Computed values

[r²SCAN] ScN in Fm-3m, in shear on (001) along [110], other stresses relaxed: d(Sc–N) of the most stretched bond at shear strain γ = 0% = 2.249 angstrom, d(Sc–N) of the most stretched bond at shear strain γ = 1.4% = 2.249 angstrom, d(Sc–N) of the most stretched bond at shear strain γ = 3.5% = 2.251 angstrom, d(Sc–N) of the most stretched bond at shear strain γ = 7% = 2.260 angstrom, d(Sc–N) of the most stretched bond at shear strain γ = 10.5% = 2.274 angstrom, d(Sc–N) of the most stretched bond at shear strain γ = 14% = 2.296 angstrom